Simulation summary

KP (potassium monophosphide) [P212121] / r2SCAN+rVV10 / calculated density: 2.14 g/cm^3 / signed distance to the hull of all other phases (positive above): -10 meV/atom / E_coh: 2.81 eV/atom
CaB2C6 [Fmm2], (010) surface / the study of adsorption in HSE06+D4 (starting from r2SCAN's structures) / HSE06-D4 Ead of H: -0.21 eV
Fe7Rh [P-6m2] / r2SCAN / calculated density: 8.19 g/cm^3 / signed distance to the hull of all other phases (positive above): 178 meV/atom / E_coh: 4.67 eV/atom / density of states at the Fermi level: 0.77 per eV per atom
Cs2CaI4 [I4/mmm] / r2SCAN / total magnetic moment per atom: 0.00 μB/atom
Sn2O3 (tin sesquioxide) [P21/c] / HSE06 / calculated direct gap Eg^dir: 2.62 eV / calculated fundamental gap including spin–orbit effects: 2.48 eV
Ca16CuSi7O32 [P1] / r2SCAN / modulus of rigidity: 54 GPa / E: 138 GPa
TmNiIr [Imma] / r2SCAN / V/N: 15.9 A^3/atom
Mg3HgTe4 [P-43m] / QSGW with the vertex / QP energy gap at the vertex-corrected QSGW level: 2.52 eV / smallest direct gap in vertex-corrected quasiparticle self-consistent GW: 2.52 eV
CdZn4O5 [I-4m2] / HSE06+D3 / calculated direct gap Eg^dir: 1.93 eV / calculated fundamental gap including spin–orbit effects: 1.92 eV / calculated density: 6.07 g/cm^3 / signed distance to the hull of all other phases (positive above): 41 meV/atom
Al2CS [Pna21] / the study of doping limits (r2SCAN, against HSE06's band edges) / p-type pinning level E_pin − E_VBM: 1.12 eV / EC − EF at the n-type doping limit: 0.36 eV
Hf3Ni2Si3 [Cmcm] / r2SCAN / formation enthalpy: -0.90 eV/atom
GdWSi [P4/nmm] / r2SCAN / average formation energy E_f for a vacancy set: 2.11 eV